Bi2Se3 (0001)/ScNbO4 (010) interface / r2SCAN+rVV10 with HSE06 band edges / VBO (Bi2Se3 − ScNbO4): 2.00 eV / CBO (Bi2Se3 − ScNbO4): -2.92 eV
P4/nmm ThOSe(001) on I-42d CuInSe2(110) / r2SCAN+rVV10 with HSE06 band edges / VBO (ThOSe − CuInSe2): -0.727 eV / CBO (ThOSe − CuInSe2): -0.157 eV
KN3 (001)/monoclinic Ga2O3 (100) interface / r2SCAN+rVV10 with HSE06 band edges / VBO (KN3 − Ga2O3): 0.715 eV / CBO (KN3 − Ga2O3): 2.07 eV
La2O2S (01-11)/SrTiO3 (100) interface / r2SCAN+rVV10 with HSE06 band edges / VBO (La2O2S − SrTiO3): 0.624 eV / CBO (La2O2S − SrTiO3): 1.37 eV
GaSb (110)/BaZrO3 (110) interface / r2SCAN+rVV10 with HSE06 band edges / VBO (GaSb − BaZrO3): 4.13 eV / CBO (GaSb − BaZrO3): 0.0621 eV
P-3m1 BaMg2As2(0001) on I-42d CuGaS2(110) / r2SCAN+rVV10 with HSE06 band edges / VBO (BaMg2As2 − CuGaS2): 0.150 eV / CBO (BaMg2As2 − CuGaS2): -0.460 eV
Zn2V2O7 (021)/ZrS2 (0001) interface / r2SCAN+rVV10 with HSE06 band edges / VBO (Zn2V2O7 − ZrS2): -2.02 eV / CBO (Zn2V2O7 − ZrS2): -0.240 eV
LaSF (101)/CuInSe2 (110) interface, lattice match 3 / r2SCAN+rVV10 with HSE06 band edges / VBO (LaSF − CuInSe2): -1.55 eV / CBO (LaSF − CuInSe2): 0.0630 eV
Cr2O3 (01-12)/AlPO4 (10-10) interface, lattice match 2 / r2SCAN+rVV10 with HSE06 band edges / VBO (Cr2O3 − AlPO4): 4.15 eV / CBO (Cr2O3 − AlPO4): 0.856 eV
PrN (100)/Si (110) interface, lattice match 4 / r2SCAN+rVV10 with HSE06 band edges (remark: 4f levels left out) / VBO (PrN − Si): -0.446 eV / CBO (PrN − Si): -1.14 eV